First-principles data

hydroxylated anatase-phase TiO2 (001), terminal OH site density 4.7 per nm², reaction O-Ti(NMe2)3* → O-TiH(NMe2)2* + MeN=CH2 (β-hydride elimination; following O-H* + Ti(NMe2)4 → O-Ti(NMe2)3* + HNMe2; the grafted Ti is bonded to one O of the surface), lateral cell area of 1.28 nm²
functional: r²SCAN+rVV10
remark: the saddle may be that of another motion; the starting surface has a lower form
Bader charge on the reacting Ti atom in the transition state: 2.04 e
Bader charge on the reacting C atom in the transition state: 0.75 e
Bader charge on the reacting N atom in the transition state: -1.29 e
Bader charge on the reacting H atom in the transition state: -0.47 e